Calculated properties

dissociative ionization of gaseous IrH(PF3) to IrH⁺ + PF3 + 2e⁻ by electron impact by PBE0-D3(BJ)//ωB97X-D3(BJ) (remark: not checked against measurements; includes a large, rough spin-orbit shift) -> thermodynamic threshold energy at 0 K 11.11 eV
adsorbed Ir2 cluster on an α-cristobalite SiO2(101) slab with areal densities of 2.4 nm⁻² for OSi(CH3)3 and 2.4 nm⁻² for OH, unreacted with the surface by DFT-PBEsol (remark: the same calculation in r2SCAN+rVV10 missed its lab check; may include a change of the surface itself; an atom lies within the surface; rests on an intact structure that is metastable against reacting with the surface) -> energy of the heaped or upright form less the flat-lying form 0.11 eV
clean tungsten (110) surface, reaction WCl5 → WCl4* + Cl* at a full inhibitor layer of bis(dimethylamino)dimethylsilane (bound by SiMe2(NMe2)2 → SiC4H12N* + C2H6N*; 1.3 per nm²), less one molecule per cell,, surface cell area 1.48 nm², p = 10 Pa by transition-state theory on rev-vdW-DF2//r²SCAN+rVV10 (remark: not checked against measurements; from a constrained structure, not a true saddle; with estimated vibrations) -> log10(k/s⁻¹) from the adsorbed state at 400 °C 13.0, log10 of the fraction of impinging molecules that react at 400 °C 0.0
Br_Si in TiSi2(111) (C54 phase, Si termination, depth 4.4 Å), indexed with a < b < c by r²SCAN+rVV10 on rescaled rev-vdW-DF2 geometries (remark: the same calculation in rev-vdW-DF2 missed its lab check on pure metals; the clean surface is partly reconstructed) -> energy to replace one silicon atom with bromine, referred to gaseous HBr less half a molecule of H2 and to solid silicon 2.35 eV